Computed values

formula; space group; case; functional; remark; result
In4GeSb2Te; I-42m, #121; -; r²SCAN+rVV10; -; "1D u_rms(In) at 0 K 0.044 angstrom; 1D u_rms(Ge) at 0 K 0.046 angstrom; 1D u_rms(Sb) at 0 K 0.041 angstrom; 1D u_rms(Te) at 0 K 0.041 angstrom"
titanium trisulphide; Cmcm, #63; -; HSE06 with spin–orbit coupling; -; "Seebeck coefficient at zero doping and 600 K with 1/τ(E) ∝ DOS(E) 283 μV K⁻¹; Seebeck coefficient at zero doping and 900 K with 1/τ(E) ∝ DOS(E) 171 μV K⁻¹"
HgZnTe2; I-42d, #122; at 300 K; r²SCAN+rVV10; -; "phonon thermal conductivity (κ_ph) 1.0 W/m·K; κ_L (isotopically pure) 1.1 W/m·K; κ_L at 100 nm grain size 0.67 W/m·K; lattice heat diffusivity 0.81 mm²/s; C_V/V 1.29 MJ/(m³ K); heat-capacity-weighted anharmonic phonon linewidth as a percentage of frequency 4.1"
LaScTeO6; P-31c; -; r2SCAN; -; "upper limit of the phonon spectrum 726 1/cm; highest zone-center longitudinal optical phonon frequency 726 1/cm; average phonon frequency 365 1/cm; Θ_D from the first moment of the phonon DOS 700 K; width of the largest phonon bandgap 32 1/cm; energy of zero-point lattice vibrations 67.9 meV per atom"
Ag2In2SiS6; Cc, #9; -; r²SCAN with spin–orbit coupling; -; intrinsic σ/τ at 900 K 0.00090 ×10¹⁸ per Ω m s
SrZnSb; C2/m, #12; at 300 K; r²SCAN+rVV10; -; "median free path of the heat carriers 27 nm; median group velocity v_g of the heat carriers 2.0 km s⁻¹; median τ of heat-carrying phonons 11 ps"
BaAg4Cu3F12; Im-3; -; r²SCAN and HSE06; has imaginary modes; "optical permittivity ε_opt 2.63; refractive index (RI) 1.62; Δn 0.000; below-bandgap Fresnel reflectance 0.056; electronic polarizability α_e 25.1 Å³ per formula unit; frequency of the highest polar LO mode 515 1/cm"
BaPt(AsO4)2; P-3, #147; -; r2SCAN; -; "upper limit of the phonon spectrum 895 1/cm; highest zone-center longitudinal optical phonon frequency 895 1/cm; average phonon frequency 389 1/cm; Θ_D from the first moment of the phonon DOS 747 K; width of the largest phonon bandgap 198 1/cm; energy of zero-point lattice vibrations 72.4 meV per atom"
MnFe3Te4; Cm; -; r2SCAN; -; "manganese phonon band centre 168 1/cm; iron phonon band centre 162 1/cm; tellurium phonon band centre 105 1/cm"
double perovskite Ba2ZnUO6; -; negative charge carriers (e⁻); r²SCAN with spin–orbit coupling; "The undoped crystal's own electrons and holes change the coefficient by 10 μV/K or more up to 10¹⁹ per cm³ at 900 K, and the second set's often at heavier doping and lower temperature too. Those values, of which some even have their sign reversed, hang on the gap, and on giving electrons and holes the same relaxation time. r2SCAN usually makes a gap too narrow. HSE06 gives these bands a gap of 3.27 eV; The electrons are so heavy that they may hop rather than move in bands, which the calculation assumes"; "Seebeck coefficient (1e+18 cm⁻³ doping, 300 K) -814 μV K⁻¹; Seebeck coefficient (1e+19 cm⁻³ doping, 300 K) -615 μV K⁻¹; Seebeck coefficient (1e+20 cm⁻³ doping, 300 K) -416 μV K⁻¹; Seebeck coefficient (1e+21 cm⁻³ doping, 300 K) -212 μV K⁻¹"
ThGeS; I4/mmm, #139; -; r²SCAN with spin–orbit coupling; The undoped crystal's own electrons and holes change the coefficient by 10 μV/K or more up to 10²¹ per cm³ at 300 K, up to 10²¹ at 600 K and up to 10²¹ at 900 K, and the second set's often at heavier doping and lower temperature too. Those values hang on the overlap, and on giving electrons and holes the same relaxation time. r2SCAN can close a real gap. HSE06 gives these bands no gap; "n_i(300 K) 8.9e+20 cm^-3; n_i(600 K) 9.1e+20 cm^-3; n_i(900 K) 9.8e+20 cm^-3"
BiCuO3; Pnma, #62; p-type conduction; r²SCAN with spin–orbit coupling; The undoped crystal's own electrons and holes change the coefficient by 10 μV/K or more up to 10¹⁸ per cm³ at 600 K and up to 10²⁰ at 900 K, and the second set's often at heavier doping and lower temperature too. Those values, of which some even have their sign reversed, hang on the gap, and on giving electrons and holes the same relaxation time. r2SCAN usually makes a gap too narrow. HSE06 gives these bands a gap of 1.58 eV; "Seebeck coefficient (1e+18 cm⁻³ doping, 300 K) 708 μV K⁻¹; Seebeck coefficient (1e+19 cm⁻³ doping, 300 K) 510 μV K⁻¹; Seebeck coefficient (1e+20 cm⁻³ doping, 300 K) 312 μV K⁻¹; Seebeck coefficient (1e+21 cm⁻³ doping, 300 K) 119 μV K⁻¹"
Cu2CdSnTe2Se2; Fmm2; -; r²SCAN with spin–orbit coupling; The undoped crystal's own electrons and holes change the coefficient by 10 μV/K or more up to 10¹⁹ per cm³ at 300 K, up to 10²⁰ at 600 K and up to 10²⁰ at 900 K, and the second set's often at heavier doping and lower temperature too. Those values, of which some even have their sign reversed, hang on the overlap, and on giving electrons and holes the same relaxation time. r2SCAN can close a real gap. HSE06 gives these bands a gap of 0.39 eV; "intrinsic σ/τ at 300 K 1.5 ×10¹⁸ per Ω m s; intrinsic σ/τ at 600 K 3.4 ×10¹⁸ per Ω m s; intrinsic σ/τ at 900 K 5.9 ×10¹⁸ per Ω m s"
AgCuAl2S4; I-42m, #121; -; r2SCAN; -; average volume per atom 19.7 Å^3/atom
monazite lanthanum chromate(V); -; -; r²SCAN+U; -; "upper limit of the phonon spectrum 932 1/cm; highest zone-center longitudinal optical phonon frequency 908 1/cm; average phonon frequency 359 1/cm; Θ_D from the first moment of the phonon DOS 689 K; width of the largest phonon bandgap 213 1/cm; energy of zero-point lattice vibrations 66.8 meV per atom"
Y4O4S3; Amm2, #38; -; r2SCAN; -; ε(0) 16.7
Be2Si2AsP3; C2, #5; -; r2SCAN; -; "1D u_rms(Be) at 0 K 0.066 angstrom; 1D u_rms(Si) at 0 K 0.046 angstrom; 1D u_rms(As) at 0 K 0.038 angstrom; 1D u_rms(P) at 0 K 0.046 angstrom"
SrCaGa2N2; P4mm; at 600 K; r2SCAN; -; "phonon frequency below which 50% of the heat is carried 81 1/cm; phonon frequency below which 90% of the heat is carried 345 1/cm"
Sr3Al2MoO9; P-3m1; holes; HSE06 with spin–orbit coupling; -; "Seebeck coefficient (1e+18 cm⁻³ doping, 600 K) 760 μV K⁻¹; Seebeck coefficient (1e+19 cm⁻³ doping, 600 K) 562 μV K⁻¹; Seebeck coefficient (1e+20 cm⁻³ doping, 600 K) 369 μV K⁻¹; Seebeck coefficient (1e+21 cm⁻³ doping, 600 K) 201 μV K⁻¹"
MnCr2O8; P-3, #147; -; r²SCAN+U+rVV10; -; net magnetization 0.27 μB per atom
BiZn2SbO6; R3, #146; -; r2SCAN; -; "refractive index n_⊥ for polarisation normal to c 2.135; n (E ∥ c) 2.160"
Sr3P3N7; P2/c, #13; -; r2SCAN; -; "vibrational Helmholtz free energy at 50 K 89 meV per atom; vibrational Helmholtz free energy at 100 K 88 meV per atom; vibrational Helmholtz free energy at 200 K 80 meV per atom; vibrational Helmholtz free energy at 298 K 65 meV per atom; vibrational Helmholtz free energy at 600 K -11 meV per atom; vibrational Helmholtz free energy at 1000 K -162 meV per atom"
Ba2CrS4; Pnma, #62; -; HSE06; -; "optical permittivity ε_opt 5.89; refractive index (RI) 2.43; Δn 0.173; below-bandgap Fresnel reflectance 0.173; electronic polarizability α_e 27.0 Å³ per formula unit"
InAl3P4; P-43m, #215; -; r2SCAN; -; "maximum squared thickness-shear coupling factor 0.0 %; largest thin-film piezoelectric coefficient e_31,f 0.01 C m⁻²; largest piezoelectric energy harvesting (PEH) figure of merit 0 GPa"